Computed values

compound & space group & functional & conduction-band effective mass [m₀] \\
\hline
HfZrTiS6 & R3 & rSCAN & 0.62 \\